{"compound": "AgGa2PSe2", "space_group": "I-4m2", "system": "-0.5% biaxial strain in the (001) plane", "method": "PBEsol", "calculated lowest direct bandgap [eV]": 0.241}
{"compound": "PbZrP2O8", "space_group": "#12", "method": "rSCAN", "calculated lowest direct bandgap [eV]": 4.767}
{"compound": "C6Al2Cl10N2S4", "space_group": "P-1", "system": "at 1 GPa", "method": "HSE06+D3", "calculated lowest direct bandgap [eV]": 1.508, "hole effective mass mh* harmonically averaged over directions [m₀]": 3.307}
{"compound": "BaLaNS", "space_group": "#29", "method": "HSE06", "calculated lowest direct bandgap [eV]": 2.222}
{"compound": "Mg2Cd3ZnS6", "space_group": "#10", "system": "ε = -3% along [001], all other strain components zero", "method": "HSE06@PBE", "remark": "doubtful: the cell's symmetry or starting geometry may have kept it from a lower structure", "calculated lowest direct bandgap [eV]": 1.798}
{"compound": "KrF2", "space_group": "#139", "system": "at 4 gigapascals", "method": "HSEsol+SOC", "calculated lowest direct bandgap [eV]": 4.828}
{"compound": "AgCuCdSiTe4", "space_group": "#82", "system": "biaxially strained by +0.8% in the (001) plane", "method": "HSE06", "calculated lowest direct bandgap [eV]": 1.120, "strain energy per atom [meV per atom]": 0.684, "⟨σ∥⟩ (tension positive) [GPa]": 0.423}
{"compound": "Zn2Ga2S2Se3", "space_group": "#164", "method": "rev-vdW-DF2", "calculated lowest direct bandgap [eV]": 0.298}
{"compound": "LiCaLuF6", "space_group": "#143", "system": "-0.8% uniaxial strain parallel to [1-100]", "method": "PBEsol+D3(BJ)", "calculated lowest direct bandgap [eV]": 7.737}
{"compound": "Sr2GeO4", "space_group": "#70", "system": "ε = +1.6% along [100], all other strain components zero", "method": "LDA", "calculated lowest direct bandgap [eV]": 3.436}
{"compound": "GaBiTe2", "space_group": "#166", "method": "WC", "remark": "doubtful: the gap is so narrow that the bands may be crossed or inverted", "calculated lowest direct bandgap [eV]": 0.151}
{"compound": "BaSc2S4O12", "space_group": "#2", "system": "cell parameters taken from BaSc2Se4O12", "method": "HSE06", "calculated lowest direct bandgap [eV]": 5.176}
{"compound": "C6H10S2", "space_group": "#14", "method": "HSE06+D3", "calculated lowest direct bandgap [eV]": 4.742, "hole effective mass mh* harmonically averaged over directions [m₀]": 1.471}
{"compound": "C6H6INO", "space_group": "#4", "system": "at 0.5 gigapascals", "method": "rVV10", "calculated lowest direct bandgap [eV]": 3.238}
{"compound": "Al2NP", "space_group": "#31", "method": "SCAN", "calculated lowest direct bandgap [eV]": 0.689}
{"compound": "ordered Hf0.5Zr0.5O2", "space_group": "#65", "system": "+0.75% [100]/[001] shear strain", "method": "SCAN0", "calculated lowest direct bandgap [eV]": 6.422}